Simulation summary

Crystal, Symmetry, Method, Calculated band gap [eV]
K3 Np1 S6 V2, "C2/m, no. 12", HSE06 hybrid DFT, 0.38
Cu8 Rh3 Sr3, "Immm, no. 71", r2SCAN meta-GGA, 0.00
Ca4FeO5, C2/m, HSE06 hybrid DFT, 3.45
RbTl2UCl6, R3, HSE06 hybrid DFT, 2.83
C12H11ClN4O, "P-1, no. 2", HSE06 hybrid DFT, 3.60
Zr3PS3, I4132, HSE06 hybrid DFT, 0.24
Au1 Bi1 Pb2 S3 Te2, "Pmmn, no. 59", r2SCAN+rVV10, 0.00
Pt1 Zn1 Zr2, "Amm2, no. 38", r2SCAN meta-GGA, 0.00
TlCeMo2O8, P-3m1, HSE06 hybrid DFT, 2.98
As1 S1 Th1, "P4/nmm, no. 129", HSE06 hybrid DFT, 0.00
BaTiF6, R-3m, HSE06 hybrid DFT, 6.71
Fe1 Ga2 Pt8, "C2/m, no. 12", r2SCAN meta-GGA, 0.00
C12H10Br2N2, "P21/c, no. 14", HSE06 hybrid DFT, 3.86
Br6 K1 Tl1 U1, "P-31c, no. 163", HSE06 hybrid DFT, 2.95
Rb3K(CO3)2, P-3m1, HSE06 hybrid DFT, 5.14
Ca1 Ga3 Ru2, "P6/mmm, no. 191", r2SCAN meta-GGA, 0.00